## MnCo₂Al₂Ga₂ in F222
TASK results
total magnetic moment per atom: 0.47 Bohr magnetons per atom

## C6H3F3 in C2/c, at 3 GPa
r2SCAN+D3(BJ) results
lowest optical phonon frequency at Γ (imaginary shown as negative): 50.07 cm^-1

## ordered Mg₀.₂₅Hg₀.₇₅S in R3m, biaxially strained by +1.6% in the (0001) plane
GW (G₀W₀@r2SCAN) results
computed energy band gap: 0.69 eV

## Cs₂NaP in P6₃/mmc
vdW-DF3-opt2 results
Debye temperature (elastic): 138.9 K

## La₄BiS₇ in P4̄m2
SevenNet-0 (machine-learned potential) results
volume per atom: 24.6 A^3/atom

## ordered EuLaSb₀.₇₅As₀.₂₅ in Amm2
MACE-MPA-0 (machine-learned potential) results
volume per atom: 32.5 A^3/atom

## Ti₃Fe₄Ga in P4/mmm, +4.5% (001) biaxial strain, out-of-plane dimension fixed
TM results
reflectance (589 nm): 58.56 %
RI at 589 nm: 4.729
k at 589 nm: 3.581
RI at 193 nm: 1.256
k at 193 nm: 2.299

## Hf2SnSSe5 in P3m1
rev-vdW-DF2 results
volume per atom: 25.0 A^3/atom

## MnIr₂Ge in Fm3̄m, cell parameters taken from ZnIr₂Ge
hybrid DFT (HSE06) results
computed energy band gap: 0.00 eV

## GeH₃BrClF in Pnma
rVV10 results
ΔHf: -0.46 eV per atom

## LaY5Sc2O12 in P1, at 6 GPa
DFT (PBEsol) results
median energy of optical excitations: 8.665 eV

## Hf₃Pt in Cmcm
PET-OMat-S (machine-learned potential) results
isotropic shear modulus μ (Hill approximation): 33.44 GPa
E_Hill: 92.21 GPa
Voigt-Reuss-Hill Poisson ratio ν_VRH: 0.379
vL (polycrystal): 3.419 km/s
aggregate shear-wave velocity VS: 1.511 km/s
Debye temperature (elastic): 184.9 K